Simulation summary

## LiNiO<sub>9</sub>P<sub>3</sub> (#146)
r²SCAN+U results
remark: the magnetic order is undecided
magnetic moment: 0.14 μB/atom

## C<sub>6</sub>H<sub>4</sub>P<sub>4</sub>N<sub>2</sub>F<sub>8</sub> (#2)
r²SCAN+D4 results
magnetic moment: 0.00 μB/atom

## In<sub>8</sub>Na (#139)
DFT-r2SCAN results
magnetic moment: 0.00 μB/atom

## AgBHg<sub>2</sub>Se<sub>4</sub> (#82)
r²SCAN+rVV10 results
magnetic moment: 0.00 μB/atom

## CHf<sub>4</sub>N<sub>3</sub> (#166)
DFT-PBEsol results
magnetic moment: 0.00 μB/atom

## KCa5Mg5AlSi12O36 (C2)
DFT-r2SCAN results
magnetic moment: 0.00 μB/atom

## HfLi<sub>2</sub>Se<sub>3</sub> (#12)
r²SCAN+rVV10 results
magnetic moment: 0.00 μB/atom

## La<sub>3</sub>SiSn (#65)
r²SCAN+rVV10 results
magnetic moment: 0.00 μB/atom

## wurtzite CdTe (#186)
r²SCAN+rVV10 results
magnetic moment: 0.00 μB/atom

## Fe<sub>21</sub>O<sub>23</sub> (#1)
r²SCAN+U+rVV10 results
magnetic moment: 0.00 μB/atom

## cubic BaO<sub>3</sub>Sn
r²SCAN+rVV10 results
magnetic moment: 0.00 μB/atom

## NaBeP (P63/mmc)
DFT-r2SCAN results
magnetic moment: 0.00 μB/atom